Calculated properties

r²SCAN gives Zr$_3$BeB$_5$ [P$\bar{6}$2m] a crystallographic density D$_x$ of 5.79 g/cm3, an energy above the lowest-energy combination of other phases of -10 meV atom⁻¹, a cohesive energy per atom of 6.70 eV atom⁻¹ and an electronic DOS g(E$_F$) of 0.19 per eV per atom.